Computed values

A C atom (bonded to H, 2 C and Co; one of 5 alike) of intact adsorbed CoCp(CO)2 on p(2×1)-O/Mo(110) (0.5 ML, threefold hollow) (coverage 0.89 per nm²) was studied in PBEsol ΔSCF on r2SCAN+rVV10 geometries (remark: not checked against measurements), where its core-level C 1s binding-energy shift (relative to C bonded to H, 2 C and Co in gaseous CoCp(CO)2, after adding the adsorbate-free surface's work function) equals -1.30 eV. Within PBEsol ΔSCF on r2SCAN+rVV10 geometries, a C atom (in C4F5; bonded to 2 F and 2 C; one of 2 alike) of reacted octafluorocyclobutane (split into F (on Ti), C4F5 (on Ti) and 2 × F (on Si and Ti)) on bare C54-TiSi2(001) (coverage 0.64 per nm²) (remark: not checked against measurements; the thin slab distorts; the surface is metastable, as it has a lower form; other products may be lower) is found to have a core-level C 1s binding-energy shift (relative to C bonded to 2 F and 2 C in gaseous C4F8, after adding the adsorbate-free surface's work function) of -4.20 eV.